First-principles data

crystal, space group, system, functional, result
PdNa₂Cl₆, -, "neutral sodium monovacancy in a sheet, 36-atom cell", r²SCAN, calculated largest spacing between adjacent energy levels near the Fermi level 1.948 eV; calculated E_gap (HOMO-LUMO) 0.000 eV
thortveitite-type In₂Ge₂O₇, C2/m, "substitutional copper on the germanium site, 1 in 6", WC, total spin moment per cell 1 μB; largest local magnetic moment (spin contribution) 0.316 μB
orthorhombic RhIr₃Nb₄, Pmmm, "neutral boron interstitial, 32-atom cell", r2SCAN+SOC, DOS near EF (about ±0.4 eV) 0.719 states/eV per atom
tetragonal AlTa₂, I4₁/amd, "(001) surface plane, 6.5 Å film", rev-vdW-DF2, E_vac − EF 4.69 eV